Simulation summary

When silicon substituting for arsenic in Zn₂Sr₂As₃ (C2/m) (site 4i at 0.11 0 0.96, in the growth that favours it most) is calculated with r²SCAN with HSE06 band edges, the energy of defect formation with the Fermi level at the gap centre is 1.77 eV.
When fluorine substituting for selenium in SnAg₂SeS₂ (Cmc2₁) (in the growth that favours it most) is calculated with r²SCAN+rVV10 with HSE06 band edges, the energy of defect formation with the Fermi level at the gap centre is 1.41 eV.
We ran r²SCAN with HSE06 band edges on Al vacancy in La4Al2O9 (P21/c) (site 4e at 0.15 0.19 0.62, in the growth that favours it most) and found that its energy of defect formation with the Fermi level at the gap centre is 2.08 eV.
When lithium substituting for magnesium in TiMg₄N₄ (P1̄) (site 2i at 0.24 0.98 0.09, in the growth that favours it most) is calculated with r²SCAN with HSE06 band edges (remark: further charges may be stable), the energy of defect formation with the Fermi level at the gap centre is 1.04 eV.
When lithium substituting for magnesium in Cd₂MgTe₃ (Cc) (in the growth that favours it most) is calculated with r²SCAN+rVV10 with HSE06 band edges, the energy of defect formation with the Fermi level at the gap centre is 0.21 eV.
We ran r²SCAN+rVV10 with HSE06 band edges on In on Mg's site in AgMg2InSe4 (Cm) (site 2a at 0.23 0 0.58, in the growth that favours it most) and found that its energy of defect formation with the Fermi level at the gap centre is 0.02 eV.
When a hafnium self-interstitial in Hf₂ON₂ (P1) (in the growth that favours it most) is calculated with r²SCAN with HSE06 band edges (remark: further charges may be stable), the energy of defect formation with the Fermi level at the gap centre is 4.24 eV.
When a selenium self-interstitial in SmNaSe₂ (R3̄m) (in the growth that favours it most) is calculated with r²SCAN+rVV10 with HSE06 band edges (remark: further charges may be stable), the energy of defect formation with the Fermi level at the gap centre is 1.65 eV.